AM05 gives an O-for-N substitution (O_N) (site 3 of 4) in Ti5Hf3N8 (R-3m) (12.5% O-doped) a mean density of states in a window of roughly ±0.4 eV centred on E_F of 0.403 states/eV per atom. DFT-r2SCAN gives CdZnCa2P2 (P2/m) a volume of 23 Å³ per atom. r²SCAN+D3(BJ)-ATM gives an As-for-Se substitution (As_Se) (site 4 of 8) in Zn3HgCd4Se8 (P3m1) (substitution level 1/24) a computed width of the largest electronic gap close to E_F of 0.456 eV and a computed highest occupied to lowest unoccupied eigenvalue gap of 0.000 eV. PET-OMat-S (machine-learned potential) predicts that a Zr-for-Hf substitution (Zr_Hf) in HfYB4 (P-3m1) (substitution level 1/9) has a substitution energy of 0.1 eV. DFT (LDA) gives GaIrTiMg (F-43m) (remark: doubtful: it includes the strain energy of another functional's geometry) an E_f of -0.6 eV per atom. DFT-r2SCAN gives AlGa3BAs5 (Cm) an electron effective mass of 0.30 m₀. DFT-HSE06 gives a neutral vacancy on the H sublattice (V_H) in CoMgK2H6 (P-3) (30-atom simulation cell, with respect to the elemental phases) (remark: doubtful: it includes the strain energy of another functional's geometry) a formation enthalpy of 0.1 eV. DFT-HSE06 gives Hf substituting for V in B-V2O5 (C2/c) (25% Hf) a computed highest occupied to lowest unoccupied eigenvalue gap of 1.900 eV, a net spin magnetization integrated over the cell of 1 μ_B and a largest local magnetic moment (spin contribution) of 0.514 μ_B.